First-principles data

Task: estimate the r²SCAN+rVV10 result for t-phase HfO2 (space group P42/nmc) with 12.5 cation% In and 12.5 cation% Ta (stress-free, one quasi-random Hf24In4Ta4O64 cell) (remark: this method missed its lab check; the tetragonal cell is distorted, and is tetragonal only on average).
Answer: average clamped static dielectric constant 54.9, smallest principal value of εr^S (static) 17.3, middle principal static relative permittivity at fixed strain 45.1 and highest principal static relative permittivity at constant strain 102.2

Q: What does PBEsol give for tetragonal (P42/nmc) Hf0.5Zr0.5O2 with Ti on 6.25% of the cation sites (clamped to the polar phase's (111) plane at 0% biaxial strain, in its own lowest orientation, one quasi-random Hf15Zr15Ti2O64 cell) (remark: the same calculation in r2SCAN+rVV10 missed its lab check; the tetragonal cell is distorted, and is tetragonal only on average)?
A: The average clamped static dielectric constant is 61.2, the clamped out-of-plane static dielectric constant, with the fourfold axis tilted about 55° from the normal is 41.2, the smallest principal value of εr^S (static) is 19.9, the middle principal static relative permittivity at fixed strain is 48.1 and the highest principal static relative permittivity at constant strain is 115.5.

Task: estimate the PBEsol result for perovskite SrHfO3 with 1 Y for Hf and 1 Ta for Hf in 8 formula units (lowest arrangement found, stress-free, space group P-1, pseudocubic axes a ≤ b ≤ c, single domain at 0 K and fixed strain) (remark: the same calculation in r2SCAN+rVV10 missed its lab check).
Answer: mean static relative permittivity 36.4, static k-value in the a direction 41.5, εb(0) 38.0 and static εr along c 29.6

Q: What does PBEsol give for perovskite SrTiO3 ((110) film at +2% biaxial strain, space group Cc, pseudocubic axes a ≤ b, single domain at 0 K and fixed strain) (remark: the same calculation in r2SCAN+rVV10 missed its lab check; the cell is polar, so this may be a frozen ferroelectric's response; omits the quantum motion that keeps real SrTiO3 non-polar)?
A: The mean static relative permittivity is 98.1, the static relative permittivity along the film normal is 98.9, the static k-value in the a direction is 104, the εb(0) is 104 and the static εr along c is 86.8.

Task: estimate the LDA result for ZrO2:Ti (Pca2₁, Ti on 6.25% of cation sites) ((111) film at +1% biaxial strain, one quasi-random Zr30Ti2O64 cell) (remark: not checked against measurements).
Answer: average clamped static dielectric constant 28.3, static dielectric constant normal to the film at fixed strain 26.9, mean high-frequency relative permittivity 5.63, static dielectric constant along the long a axis at fixed strain 23.4, b-axis static k value at fixed strain 31.2 and clamped static relative permittivity along the polar axis c 30.4

Task: estimate the LDA result for polar orthorhombic (Pca21) HfO2 with Sc on 3.12% of the cation sites and H on 1.56% of the anion sites (stress-free, one quasi-random Hf31ScO63H cell).
Answer: average clamped static dielectric constant 20.9, static dielectric constant along the long a axis at fixed strain 18.8, b-axis static k value at fixed strain 22.9 and clamped static relative permittivity along the polar axis c 21.0

Q: What does LDA give for baddeleyite-type (P21/c) Hf0.5Zr0.5O2 with Si substituting 3.12% of the cations and uncompensated vacancies on 3.12% of the O sites (stress-free, one quasi-random Zr16Hf15SiO62 cell) (remark: not checked against measurements)?
A: The average clamped static dielectric constant is 19.7, the mean high-frequency relative permittivity is 5.74, the smallest principal value of εr^S (static) is 14.9, the middle principal static relative permittivity at fixed strain is 20.8 and the highest principal static relative permittivity at constant strain is 23.2.

Q: What does LDA give for perovskite-phase SrZrO3 ((111) film at +2% biaxial strain, space group P21/c, pseudocubic axes a ≤ b ≤ c, single domain at 0 K and fixed strain) (remark: not checked against measurements)?
A: The mean static relative permittivity is 36.8, the static relative permittivity along the film normal is 33.3, the static k-value in the a direction is 34.8, the εb(0) is 34.8 and the static εr along c is 40.9.

Task: estimate the LDA result for anatase TiO2 with 2 Al for Ti and 2 interstitial H in 8 formula units (lowest arrangement found, stress-free, space group P21, the ideal anatase cell's axes a ≤ b, single domain at 0 K and fixed strain) (remark: the same calculation in r2SCAN+rVV10 missed its lab check).
Answer: mean static relative permittivity 26.7, static k-value in the a direction 32.1, εb(0) 32.1 and static εr along c 15.9

Q: What does HSE06 give for monoclinic (P21/c) ZrO2 with Al on 12.5% of the cation sites and compensating vacancies on 3.12% of the O sites, with the dopants filling adjacent cation planes in turn, normal to the polar phase's b axis (stress-free, Zr28Al4O62 cell)?
A: The average clamped static dielectric constant is 18.0, the smallest principal value of εr^S (static) is 15.8, the middle principal static relative permittivity at fixed strain is 18.2 and the highest principal static relative permittivity at constant strain is 19.9.

Task: estimate the r²SCAN+rVV10 result for tetragonal (P42/nmc) HfO2 with In on 6.25% of the cation sites and compensating vacancies on 1.56% of the O sites (clamped to the polar phase's (001) plane at 0% biaxial strain, in its own lowest orientation, one quasi-random Hf30In2O63 cell) (remark: this method missed its lab check; the tetragonal cell is distorted, and is tetragonal only on average).
Answer: average clamped static dielectric constant 29.6, out-of-plane static permittivity at fixed strain, fourfold axis in plane 34.9, smallest principal value of εr^S (static) 18.7, middle principal static relative permittivity at fixed strain 34.3 and highest principal static relative permittivity at constant strain 35.8

Task: estimate the r²SCAN result for tetragonal (P42/nmc) ZrO2 with Ga on 6.25% of the cation sites and compensating vacancies on 1.56% of the O sites (clamped to the polar phase's (111) plane at +2% biaxial strain, in its own lowest orientation, one quasi-random Zr30Ga2O63 cell) (remark: the same calculation in r2SCAN+rVV10 missed its lab check; the tetragonal cell is distorted, and is tetragonal only on average; linear only in small fields).
Answer: average clamped static dielectric constant 43.7, clamped out-of-plane static dielectric constant, with the fourfold axis tilted about 55° from the normal 34.8, smallest principal value of εr^S (static) 19.1, middle principal static relative permittivity at fixed strain 45.3 and highest principal static relative permittivity at constant strain 66.8

Q: What does r²SCAN give for (Gd,Ti):HfO2, tetragonal P42/nmc, 6.25% Gd plus 3.12% Ti cation-site substitution with compensating vacancies on 1.56% of O sites (stress-free, one quasi-random Hf29Gd2TiO63 cell) (remark: the same calculation in r2SCAN+rVV10 missed its lab check; the tetragonal cell is distorted, and is tetragonal only on average)?
A: The average clamped static dielectric constant is 44.4, the smallest principal value of εr^S (static) is 20.4, the middle principal static relative permittivity at fixed strain is 50.9 and the highest principal static relative permittivity at constant strain is 61.8.

Task: estimate the r²SCAN result for polar orthorhombic (Pca21) ZrO2 with Al on 12.5% of the cation sites and Ta on 12.5% of the cation sites (stress-free, one quasi-random Zr24Al4Ta4O64 cell).
Answer: average clamped static dielectric constant 29.5, static dielectric constant along the long a axis at fixed strain 20.0, b-axis static k value at fixed strain 33.6 and clamped static relative permittivity along the polar axis c 35.1

Q: What does LDA give for Mg-doped rutile TiO2 with 1 Mg replacing Ti and 1 O vacancy per 8 formula units (lowest arrangement found, (001) film at 0% biaxial strain, space group Cm, the ideal rutile cell's axes a ≤ b, single domain at 0 K and fixed strain) (remark: the same calculation in r2SCAN+rVV10 missed its lab check; the cell is polar, so this may be a frozen ferroelectric's response; undoped rutile TiO2 comes out much too soft)?
A: The mean static relative permittivity is 70.5, the static relative permittivity along the film normal is 85.6, the static k-value in the a direction is 63.0, the εb(0) is 63.0 and the static εr along c is 85.6.

Q: What does r²SCAN+rVV10 give for tetragonal (P42/nmc) Hf0.5Zr0.5O2 with Ca on 3.12% of the cation sites and compensating vacancies on 1.56% of the O sites (clamped to the polar phase's (111) plane at +2% biaxial strain, in its own lowest orientation, one quasi-random Zr16Hf15CaO63 cell) (remark: this method missed its lab check; the tetragonal cell is distorted, and is tetragonal only on average; linear only in small fields)?
A: The average clamped static dielectric constant is 39.1, the clamped out-of-plane static dielectric constant, with the fourfold axis tilted about 55° from the normal is 30.6, the smallest principal value of εr^S (static) is 19.6, the middle principal static relative permittivity at fixed strain is 38.8 and the highest principal static relative permittivity at constant strain is 59.0.

Task: estimate the r²SCAN result for tetragonal (P42/nmc) ZrO2 with Si on 6.25% of the cation sites (clamped to the polar phase's (111) plane at -1% biaxial strain, in its own lowest orientation, one quasi-random Zr30Si2O64 cell) (remark: the same calculation in r2SCAN+rVV10 missed its lab check; the tetragonal cell is distorted, and is tetragonal only on average; functionals disagree widely).
Answer: average clamped static dielectric constant 98.9, clamped out-of-plane static dielectric constant, with the fourfold axis tilted about 55° from the normal 131.7, smallest principal value of εr^S (static) 19.6, middle principal static relative permittivity at fixed strain 48.5 and highest principal static relative permittivity at constant strain 228.5

Q: What does PBEsol give for monoclinic HfO2 (P21/c) with uncompensated O vacancies on 1.56% of O sites (clamped to the polar phase's (111) plane at +2% biaxial strain, in its own lowest orientation, Hf32O63 cell) (remark: not checked against measurements)?
A: The average clamped static dielectric constant is 19.4, the clamped out-of-plane static dielectric constant, long axis tilted ~55° and 2-fold axis ~55° from the film normal, the normal lying within the obtuse angle is 20.2, the mean high-frequency relative permittivity is 5.30, the smallest principal value of εr^S (static) is 15.8, the middle principal static relative permittivity at fixed strain is 20.8 and the highest principal static relative permittivity at constant strain is 21.5.

Q: What does r²SCAN give for Sc-doped tetragonal (P42/nmc) HfO2 with Sc on 6.25% of cation sites and compensating vacancies on 1.56% of O sites (clamped to the polar phase's (111) plane at 0% biaxial strain, in its own lowest orientation, one quasi-random Hf30Sc2O63 cell) (remark: the same calculation in r2SCAN+rVV10 missed its lab check; the tetragonal cell is distorted, and is tetragonal only on average)?
A: The average clamped static dielectric constant is 32.0, the clamped out-of-plane static dielectric constant, with the fourfold axis tilted about 55° from the normal is 28.1, the smallest principal value of εr^S (static) is 20.6, the middle principal static relative permittivity at fixed strain is 29.2 and the highest principal static relative permittivity at constant strain is 46.1.

Task: estimate the PBEsol result for La-doped m-HfO2 (P21/c), 12.5 cat% La, with 3.12% compensating O vacancies (clamped to the polar phase's (111) plane at +2% biaxial strain, in its own lowest orientation, one quasi-random Hf28La4O62 cell) (remark: not checked against measurements).
Answer: average clamped static dielectric constant 20.6, clamped out-of-plane static dielectric constant, long axis tilted ~55° and 2-fold axis ~55° from the film normal, the normal lying within the obtuse angle 20.9, mean high-frequency relative permittivity 5.02, smallest principal value of εr^S (static) 18.1, middle principal static relative permittivity at fixed strain 20.9 and highest principal static relative permittivity at constant strain 22.8

Q: What does LDA give for tetragonal (P42/nmc) Hf0.5Zr0.5O2 with Ce on 6.25% of the cation sites (stress-free, one quasi-random Hf15Zr15Ce2O64 cell) (remark: the same calculation in r2SCAN+rVV10 missed its lab check; functionals disagree widely)?
A: The average clamped static dielectric constant is 43.9, the smallest principal value of εr^S (static) is 21.3, the middle principal static relative permittivity at fixed strain is 51.6 and the highest principal static relative permittivity at constant strain is 58.7.

Q: What does r²SCAN give for polar orthorhombic (Pca21) ZrO2 with Gd on 6.25% of the cation sites and compensating vacancies on 1.56% of the O sites ((001) film at +2% biaxial strain, one quasi-random Zr30Gd2O63 cell) (remark: not checked against measurements)?
A: The average clamped static dielectric constant is 29.6, the static dielectric constant normal to the film at fixed strain is 33.0, the mean high-frequency relative permittivity is 4.94, the static dielectric constant along the long a axis at fixed strain is 22.7, the b-axis static k value at fixed strain is 32.9 and the clamped static relative permittivity along the polar axis c is 33.0.

Task: estimate the r²SCAN+rVV10 with PBEsol's Born charges and ε∞ result for a TiO2/SnO2 superlattice (rutile phase, (101) stacking) (2 and 1 cation planes in turn, stress-free, space group P21/c, the ideal rutile cell's axes, single domain at 0 K and fixed strain) (remark: this method missed its lab check; the rutile cell can't hold a distortion that may lower it; undoped rutile TiO2 comes out much too soft).
Answer: mean static relative permittivity 40.7, static permittivity ε⊥ perpendicular to the layers 30.7, static k-value in the a direction 37.6, εb(0) 51.8 and static εr along c 32.7

Q: What does PBEsol give for (La,Ga):ZrO2, tetragonal P42/nmc, 3.12% La plus 3.12% Ga cation-site substitution with compensating vacancies on 1.56% of O sites (stress-free, one quasi-random Zr30LaGaO63 cell) (remark: the same calculation in r2SCAN+rVV10 missed its lab check)?
A: The average clamped static dielectric constant is 46.1, the smallest principal value of εr^S (static) is 23.0, the middle principal static relative permittivity at fixed strain is 51.9 and the highest principal static relative permittivity at constant strain is 63.5.